Computed values

Crystal; System; Functional; Remark; Result
gaseous RuOF; -; PBE0-D3(BJ); a ground state's spin is unsure; "Ru-L bond length (L = F donor atom, central Ru) 1.829 Å; Ru-L bond length (L = O donor atom, central Ru) 1.612 Å; IAO atomic charge at the Ru centre 0.93 e; q_Bader of the central Ru 1.27 e"
product-side complex along the gas-phase abstraction path from RuOF4 + SiCl3 to RuOF3 + SiCl3F; multiplicity = 2; ωB97X-D3(BJ); -; "Ru-F internuclear distance for the bond broken in going from reactants to products 2.33 Å; Mayer bond index of the Ru-F bond that the reaction cleaves 0.15; Si–F distance (bond formed in the reaction) 1.62 Å; Mayer bond order (MBO) of the Si–F bond created during the reaction 0.95"
transition state of the gas-phase ligand exchange RuOF4 + SiH3N(CH3)2 → RuO(N(CH3)2)F3 + SiH3F; on the singlet potential energy surface; ωB97X-D3(BJ); -; "distance between the Ru and F atoms of the bond being broken 2.15 Å; MBO(Ru–F) for the breaking bond 0.38; distance between the Si and N atoms of the bond being broken 2.00 Å; MBO(Si–N) for the breaking bond 0.58; length of the forming Ru–N bond 2.02 Å; Mayer bond order (MBO) of the Ru–N bond being formed 0.73"
gaseous RuF6; -; PBE0-D3(BJ); -; "Ru-F internuclear separation (center-ligand) 1.808 Å; IAO atomic charge at the Ru centre 2.28 e; net Bader charge on the Ru center 2.79 e"